LDA gives MnS2 (#205) (NSP calculation) (remark: doubtful: the average over energy may be far from the value at the Fermi level itself, and can even change the other way) a density of states N(E) averaged over approximately EF ± 0.4 eV of 1.390 states/eV per atom. MS2 gives Si8C3Ge5 (#8) (biaxially strained by +2.4% in the (001) plane) a density of states N(E) averaged over approximately EF ± 0.4 eV of 0.107 states/eV per atom. PBE+D3(BJ) predicts that Lu2Bi2AsCl (P3m1) (at 3 GPa) has a density of states N(E) averaged over approximately EF ± 0.4 eV of 0.628 states/eV per atom. PBE+D3(BJ) predicts that ReTiS3Se (#156) (biaxially strained by -1% in the (0001) plane) (remark: doubtful) has a density of states N(E) averaged over approximately EF ± 0.4 eV of 0.571 states/eV per atom and a spin polarisation of the electronic states near the Fermi level of 11.53 %. GGA-PBEsol gives NbVO4 (#7) (biaxially strained by +1.6% in the (001) plane) a density of states N(E) averaged over approximately EF ± 0.4 eV of 0.394 states/eV per atom, a spin polarisation of the electronic states near the Fermi level of 68.29 %, a maximum site-projected spin moment of 1.634 Bohr magnetons, an E_strained − E_unstrained of 5.648 meV/atom and a mean in-plane stress σ∥ (positive = tensile) of 5.507 GPa. r2SCAN+rVV10 predicts that Sn3CuAu2 (#12) (uniaxial strain ε = +2% along [010]) has a density of states N(E) averaged over approximately EF ± 0.4 eV of 0.331 states/eV per atom. PW91 predicts that CaHf2W2S6 (P4/mmm) (at 15 GPa) has a density of states N(E) averaged over approximately EF ± 0.4 eV of 0.403 states/eV per atom. GGA-PBE gives Zn3Co (#136) a density of states N(E) averaged over approximately EF ± 0.4 eV of 0.387 states/eV per atom, a spin polarisation of the electronic states near the Fermi level of 4.18 % and a maximum site-projected spin moment of 0.118 Bohr magnetons. r2SCAN+D3(BJ)-ATM gives NaSbSTe (#25) (external pressure of 6 GPa) (remark: doubtful) a density of states N(E) averaged over approximately EF ± 0.4 eV of 0.175 states/eV per atom. rev-vdW-DF2 predicts that AlB5N3P3 (#156) (remark: doubtful: the k-mesh, or the interpolation on it, may be too coarse) has a density of states N(E) averaged over approximately EF ± 0.4 eV of 0.106 states/eV per atom. LDA gives Cd6S3Se2Te (P4/mmm) (at 2 GPa) (remark: doubtful) a density of states N(E) averaged over approximately EF ± 0.4 eV of 0.182 states/eV per atom. GGA-PBE predicts that PdMgTe4 (#14) has a density of states N(E) averaged over approximately EF ± 0.4 eV of 0.458 states/eV per atom.